| crystal | space group | case | functional | remark | defect formation energy [eV] |
|---|---|---|---|---|---|
| Mg3CdO4 | Pm-3m | neutral Mg-on-Cd antisite, 32-atom cell, from the pure elements | GGA-PBEsol | doubtful | -4.54 |
| RhPtCo3Al10 | Pm | neutral Co vacancy (next to 8 Al, 1 Co and 1 Rh), 30-atom cell, from the pure elements | r²SCAN | doubtful: it includes the strain energy of another functional's geometry | 1.84 |
| triclinic ordered Ga₀.₂Al₀.₈ | P-1 | neutral B interstitial, 35-atom cell, Al-rich | PBE+D4 | doubtful: it includes the strain energy of another functional's geometry | 1.07 |
| SnGe2Sb2Te6 | Cm | neutral Te vacancy (site 6 of 6), 33-atom cell, from the pure elements | PET-OMAD-S (machine-learned potential) | doubtful: it includes the strain energy of another functional's geometry | 1.17 |
| orthorhombic AuBeSb | Cmc2₁ | neutral Be-on-Au antisite, 24-atom cell, from the pure elements | MACE-MPA-0 (machine-learned potential) | - | 0.94 |
| In2AlGaO6 | R3 | neutral Li interstitial, 40-atom cell, from the pure elements | MS2 | doubtful: it includes the strain energy of another functional's geometry | -0.01 |
| orthorhombic WMo₂Si₆ | C222 | neutral W-site vacancy, 36-atom cell, from the pure elements | GGA-PBEsol | - | 2.69 |
| Sc2O2S | P63/mmc | neutral O vacancy, 30-atom cell, from the pure elements | r²SCAN | - | 6.29 |
| orthorhombic RbBF₄ | Cmcm | neutral Rb-site vacancy, 36-atom cell, from the pure elements | GGA-PBE | doubtful: it includes the strain energy of another functional's geometry | 7.50 |
| rhombohedral ordered Zr₀.₄Ti₀.₆N | R-3m | neutral Zr-on-Ti antisite (site 1 of 2), 40-atom cell, from the pure elements | r²SCAN | - | 0.16 |
| orthorhombic GaAl₁₁ | Amm2 | neutral Ga self-interstitial, 36-atom cell, Ga-rich | PET-OMAD-S (machine-learned potential) | - | 2.28 |
| spinel CdIn₂O₄ | Fd-3m | neutral Cd-site vacancy, 28-atom cell, from the pure elements | GGA-PBEsol | - | 5.80 |
| hexagonal ordered W₀.₇₅Mo₀.₂₅Se₂ | P-6m2 | neutral Se-site vacancy (site 1 of 4), 36-atom cell, from the pure elements | rev-vdW-DF2 | - | 3.05 |
| rhombohedral NaLiClBr | R3m | neutral Li-site vacancy, 28-atom cell, from the pure elements | GGA-PBE | - | 4.09 |
| cubic Li₃Ag | Fm-3m | neutral H interstitial, 32-atom cell, Ag-rich | r2SCAN+D3(BJ) | doubtful: it includes the strain energy of another functional's geometry | -0.31 |
| TiSi2C3 | I-4m2 | neutral C-on-Si antisite, 54-atom cell, from the pure elements | GGA-PBE | - | 4.05 |
| tetragonal LuBa₂Cu₃O₆ | P4/mmm | neutral O-site vacancy (5-fold site), 48-atom cell, from the pure elements | r²SCAN | - | 4.50 |
| SnGeO4 | Pnc2 | neutral Sn vacancy, 24-atom cell, from the pure elements | PBE+D3 | doubtful: it includes the strain energy of another functional's geometry | 10.06 |
| Co3NiSi8 | Pm-3m | neutral Si-on-Co antisite, 24-atom cell, from the pure elements | GGA-PBE | doubtful: it includes the strain energy of another functional's geometry | 3.46 |
| trigonal Hf₃S₅Se | P3m1 | neutral Se self-interstitial, 36-atom cell, from the pure elements | SevenNet-0+D3(BJ) (machine-learned potential) | doubtful: the cell, or its vacuum, may be too small for this result | 1.67 |
| monoclinic In₂Ga₃Al₃N₈ | Pm | neutral In-site vacancy (site 1 of 2), 32-atom cell, from the pure elements | PET-OMat-S (machine-learned potential) | - | 5.23 |
| cubic Bi₁₃O₂₀ | I23 | neutral Bi-site vacancy (4-fold site), 33-atom cell, Bi-rich | SevenNet-l3i5 (machine-learned potential) | - | 5.02 |
| CdHgTe2 | P-4m2 | neutral Te-on-Hg antisite, 32-atom cell, from the pure elements | GGA-PBE | - | 1.42 |
| CaF2-type PtAl₂ | - | neutral Al-site vacancy, 24-atom cell, Pt-rich | GGA-PBEsol | - | 1.29 |